First-principles data

compound	symmetry	system	theory	result
zinc-blende GaAs	F-43m	Sb on Ga's site	HSE06	dNN(Sb–As) at q = +2 2.59 Å; off-centre displacement of the Sb atom at charge +2 0.04 Å; dNN(Sb–As) at q = +1 2.63 Å; off-centre displacement of the Sb atom at charge +1 0.09 Å; dNN(Sb–As) at q = 0 2.63 Å; off-centre displacement of the Sb atom at charge 0 0.73 Å
alpha-diarsenic tritelluride	C2/m, monoclinic	Te-site Sb, on the 4i site with 3 As neighbours at a mean 2.82 Å	DD-RSH-CAM	dNN(Sb–As) at q = -1 2.67 Å; off-centre displacement of the Sb atom at charge -1 0.08 Å